DFT results

We ran hybrid DFT (HSE06) on a HfCu2SSe2(001) slab [C2/m, monoclinic] (slab thickness = 6.6 Å) and found that its electron affinity is 3.5 eV.

When a SnSi6C(010) slab [Cm, monoclinic] (slab thickness = 3.6 Å) is calculated with DFT (r2SCAN), the electron affinity is 4.3 eV.

We ran DFT (PBEsol) on a (11-20)-oriented film of CrFrSe2 (approximately 8 Å thick, indexed in the ordered unit cell, with Na on the outermost Fr sites) and found that its electron affinity is 3.8 eV.

When a LuLi2KSb2(11-20) slab [P-3m1, trigonal] (slab thickness = 11.5 Å) is calculated with hybrid DFT (HSE06), the electron affinity is 2.6 eV.

When a K2HOBr(010) slab [P2_1/m, monoclinic] (slab thickness = 4.2 Å) is calculated with HISS, the electron affinity is 1.3 eV.

When a ThNa2F6(10-10) slab [P321, trigonal] (slab thickness = 20.7 Å) is calculated with HISS, the electron affinity is 0.7 eV.

When the (11-20) surface of KPbP [P63mc] (4.1 Å film) is calculated with DFT (r2SCAN), the electron affinity is 2.0 eV.

We ran HSE06+D3 on an isolated sheet of CdLiI3 [C2/m, monoclinic] (1 monolayer) and found that its electron affinity is 3.1 eV.

When the (11-20) surface of AcCuTeO6 [P312] (10.4 Å film) is calculated with DFT (PBEsol), the electron affinity is 6.2 eV.

When a Sn5MgTe6(010) slab [C2/m, monoclinic] (slab thickness = 19.8 Å) is calculated with DFT (r2SCAN), the electron affinity is 4.2 eV.

When a sheet of Sn3Ge3S4Se8 is calculated with WC, the electron affinity is 5.4 eV.

When an isolated sheet of InSbSe [Pm, monoclinic] (2L) is calculated with GAM (remark: doubtful), the electron affinity is 3.6 eV.